Simulation summary

| Formula | Case | Method | Remark | Result |
|---|---|---|---|---|
| clean Ru(0001) | reaction [C5H7O2]* + HfCp2Me2 → Me* + [C5H7O2]Hf(C5H5)2Me* (HfCp2Me2 = bis(cyclopentadienyl)dimethylhafnium) at a full inhibitor layer of acetylacetone (enol) (bound by Hacac → C5H7O2* + ½ H2; 2.5 per nm²), less one molecule per cell,, 1.57 nm² of surface per supercell | r2SCAN+rVV10 | not checked against measurements | ΔE_r for forming the adsorbed products from the non-interacting reactants -1.70 eV |
| amorphous HfO₂ film surface with an areal OH density of 6.7/nm² | reaction O-H* + MoCl5 → O-MoCl4* + HCl at a full inhibitor layer of trimethoxy(propyl)silane (bound by Si(nPr)(OMe)3 + H* → SiC5H13O2* + CH4O; 2.5 per nm²), 1.19 nm² of surface per supercell | optB88-vdW//r2SCAN+rVV10 | not checked against measurements; one patch of a glass that a learned potential made; other bonds change too | ΔE_rxn (separated reactants → separated products) 1.31 eV |